Compound; Symmetry; Case; Theory; Mean outward shift of the defect site's first shell of neighbours [Å]; Largest shift of a host atom [Å]
trigonal Hf8Al2C3N3; No. 164; neutral hafnium vacancy (V_Hf) (next to 3 C), simulation box of 48 atoms; DFT (r2SCAN); 0.132; 0.137
MgGa2; Fd-3m; neutral Mg vacancy, 48-atom cell; DFT (r2SCAN); -0.023; 0.100
triclinic In4AlP2As3; No. 1; neutral antisite phosphorus on the indium sublattice (P_In) (site 3 of 4), simulation box of 30 atoms; DFT (r2SCAN); -0.093; 0.200
tetragonal Ti4V2C3N3; No. 99; neutral vanadium vacancy (Vac_V) (next to 5 C and 1 N), simulation box of 48 atoms; DFT (r2SCAN); 0.063; 0.093
tetragonal YFe2BSi; No. 107; neutral iron vacancy (V_Fe), simulation box of 25 atoms; DFT (r2SCAN); -0.059; 0.330
cubic ScZr3N; No. 221; neutral zirconium vacancy (V_Zr), simulation box of 35 atoms; DFT (r2SCAN); 0.130; 0.131
Ba2SeTe; P4/mmm; neutral Te vacancy, 32-atom cell; DFT (r2SCAN); -0.048; 0.050
orthorhombic Ti2VMo5N4; No. 25; neutral nitrogen vacancy (Vac_N) (next to 5 Mo and 1 V), simulation box of 24 atoms; DFT (r2SCAN); -0.106; 0.400
tetragonal La2Pd3AuGa4; No. 115; neutral antisite gold on the lanthanum sublattice (Au_La), simulation box of 30 atoms; DFT (r2SCAN); -0.004; 0.237
trigonal Y3PtZn2; No. 164; neutral yttrium vacancy (V_Y) (8-fold site), simulation box of 36 atoms; DFT (r2SCAN); -0.437; 0.752
triclinic HgZn2SeTe2; No. 1; neutral tellurium vacancy (V_Te) (site 1 of 4), simulation box of 24 atoms; DFT (r2SCAN); -0.455; 2.980
Ba2Ga7Sn; P-4m2; neutral Ba vacancy, 30-atom cell; DFT (r2SCAN); -0.049; 0.112
tetragonal Y5Ru4Ga; No. 123; neutral yttrium vacancy (V_Y) (8-fold site), simulation box of 40 atoms; DFT (r2SCAN); 0.001; 0.244
Cr2RhN; P-6m2; neutral N-on-Cr antisite, 36-atom cell; DFT (r2SCAN); 0.053; 0.244
monoclinic In2Ga4P5Sb; No. 8; neutral indium vacancy (V_In) (next to 4 P), simulation box of 36 atoms; DFT (PBEsol); -0.239; 0.334
tetragonal Ba2MnReO6; No. 139; neutral barium vacancy (V_Ba), simulation box of 30 atoms; DFT (PBEsol); 0.054; 0.116
monoclinic Fr2GeAs2; No. 15; neutral arsenic vacancy (V_As), simulation box of 30 atoms; DFT (PBEsol); -0.092; 0.215
tetragonal YPdAl5; No. 123; neutral palladium vacancy (V_Pd), simulation box of 28 atoms; DFT (r2SCAN); -0.115; 0.116
NiCr2TiO6; R3; neutral Ti-on-Cr antisite (site 1 of 2), 40-atom cell; DFT (r2SCAN); -0.004; 0.026
tetragonal RuPt2CuAl2; No. 115; neutral copper vacancy (V_Cu), simulation box of 24 atoms; DFT (r2SCAN); -0.022; 0.111
monoclinic La2Pt8P; No. 8; neutral platinum vacancy (V_Pt) (site 5 of 5), simulation box of 33 atoms; DFT (r2SCAN); -0.043; 0.080
Ti3Ni4Si4; C2/m; neutral Si vacancy (9-fold site), 33-atom cell; DFT (r2SCAN); -0.005; 0.126
monoclinic HfTiGe2O8; No. 3; neutral oxygen vacancy (V_O) (site 3 of 4), simulation box of 24 atoms; DFT (r2SCAN); -0.044; 0.498
monoclinic Cd3ZnTe4; No. 6; neutral cadmium vacancy (V_Cd) (site 3 of 3), simulation box of 32 atoms; DFT (r2SCAN); -0.225; 0.314